Calculated properties

When methoxo(methyl)bis(methylcyclopentadienyl)hafnium adsorbed on a full inhibitor layer of acetylacetone (enol) (bound by Hacac → C5H7O2* + ½ H2; 2.7 per nm²) on clean tungsten (110) surface (supercell area 1.48 nm², p_gas = 10 Pa) is calculated with transition-state theory on optB88-vdW//r²SCAN+rVV10 (remark: not checked against measurements; with estimated vibrations), the log10(equilibrium coverage) of the molecularly adsorbed species at 250 °C, as a fraction of sites and with reactions neglected is -6.3. When bis(cyclopentadienyl)ruthenium adsorbed on a full inhibitor layer of acetic acid (bound by AcOH → C2H3O2* + ½ H2; 7.6 per nm²), less one molecule per cell, on clean ruthenium (0001) surface (supercell area 1.57 nm², p_gas = 10 Pa) is calculated with transition-state theory on r²SCAN+rVV10 (remark: not checked against measurements; with estimated vibrations), the log10(equilibrium coverage) of the molecularly adsorbed species at 250 °C, as a fraction of sites and with reactions neglected is -8.3.